formula, space group, method, result
calcium vanadium nitride Ca2VN3, C2/c, r²SCAN, density 3.43 g/cm³; energy above competing phases -144 meV/atom; cohesive energy 5.28 eV/atom
intermetallic ZrGaAl2, I4/mmm, GGA-PBEsol, density 5.18 g/cm³; states at Fermi level 0.31 per eV per atom